compound; case; method; remark; activation barrier for ferroelectric switching [meV per formula unit]; total energy change on polarization reversal with the dopant configuration frozen [meV per formula unit]; ½ΔP on switching, c-axis component [μC/cm2]
wurtzite GaN with Li on 2.08% of the cation sites and Zr on 4.17% of the cation sites; stress-free, one quasi-random Ga45Zr2LiN48 cell, uniform polarization reversal through the layered hexagonal structure; LDA; not checked against measurements; 404.9; -1.2; 133.8